Simulation summary

- thermal ALD of Ir on Ir(111) from Ir(MeCp)(chd), then O2, then H2, doses: 10 Pa for 2 s then 100 Pa for 10 s then 100 Pa for 10 s, with 5 s purges, chd: 1,3-cyclohexadiene: a mean-field microkinetic model on rev-vdW-DF2 (worse than guessing on published processes) (remark: this model missed its lab check; the model has no sink for the precursor's carbon, so any that stays limits growth; self-limited growth) net Ir atom uptake per ALD cycle at 100 °C 0.19 atoms/nm², net Ir atom uptake per ALD cycle at 200 °C 1.6 atoms/nm², net Ir atom uptake per ALD cycle at 300 °C 1.7 atoms/nm²